LAK on r²SCAN geometries run on SiGe (F-43m) with V replacing 3.12% of the Ge atoms (7.3×10²⁰ cm⁻³), ordered alloy, periodic array of neutral dopants, at the undoped r2SCAN lattice, no spin-orbit coupling (remark: not checked against measurements) finished: share of the conduction band edge on V = 15 %, spin splitting of the conduction band edge (minority minus majority) = -0.078 eV
LAK on r²SCAN geometries run on SiGe (F-43m) with V replacing 3.12% of the Si atoms (7.3×10²⁰ cm⁻³), ordered alloy, periodic array of neutral dopants, at the undoped r2SCAN lattice, no spin-orbit coupling (remark: not checked against measurements) finished: share of the conduction band edge on V = 14 %, spin splitting of the conduction band edge (minority minus majority) = 0.014 eV
r2SCAN meta-GGA run on bulk SiGe (F-43m) in which V substitutes for 6.25% of the Si (N_V = 1.5×10²¹ cm⁻³), ordered alloy, periodic array of neutral dopants, at the undoped r2SCAN lattice, no spin-orbit coupling (remark: not checked against measurements) finished: share of the conduction band edge on V = 19 %, spin splitting of the conduction band edge (minority minus majority) = 0.021 eV